Simulation summary

Compound, Case, Method, Remark, Result
reaction Ir(C2H4)2(acac)* + O* → Ir(CH3C(O)CC(CH3)O)(C2H4)2* + OH* on Ir(211) precovered with 7.7 O per nm², "1.82 nm² cell, acac: acetylacetonate", optB88-vdW//rev-vdW-DF2, "the same calculation in rev-vdW-DF2 missed its lab check on clean surfaces' barriers; the barrier may be too high, as the path starts above the reactants' lowest state; the clean surface's cell may differ in width; it binds differently on the clean surface", "change in transition-state energy from the clean surface, with both energies relative to the gas 3.08 eV"
amorphous-phase InGaZnO₄, "O atom (bonded to 1 In, 1 Ga and 2 Zn; 2.91 Å from the defect) at an O vacancy with one H 2.7 Å away (charge -1; as H on metal; the missing O was bonded to 1 In and 3 Zn; the metals nearest to the vacant site are In at 1.4 Å, Zn at 2.2 Å, Zn at 2.4 Å, Zn at 3.0 Å and In at 3.2 Å)", r2SCAN, "not checked against measurements; a learned potential made the glass; metals trap two of the electrons, and in HSE06 such forms are almost never as stable as charge +1; includes a lasting rearrangement of the glass; without the cell's charged background, about 0.2 eV higher per unit of positive charge; with the core hole its sign may differ", initial-state O 1s binding energy relative to the average for oxygen in the defect-free film 0.19 eV; change in the atom's initial-state O 1s binding energy on introducing the defect 0.06 eV
bare copper (111) substrate, "band of the symmetric C-H stretch of CH3 bonded to Si (3 modes per cell) at the reacting site after the step SiMe3(NMe2) → SiMe3* + NMe2*, slab model with a cell area of 0.9 nm²", PBEsol, such values missed their lab check in r2SCAN+rVV10; the product may have lower forms, intensity-weighted ⟨ν̃_harm⟩ 2904 1/cm
an O vacancy with added 2 F near the interface of amorphous La2O3 on amorphous SiO2, 1.8 Å into the amorphous La2O3 from interface 1, HISS, one site in one model; includes a wider rearrangement of the stack; involves a charge at which the stack's own anions bond to each other; the same calculation in HSE06 missed its lab check, defect level (+2/0) above E_V of a-La₂O₃ 2.10 eV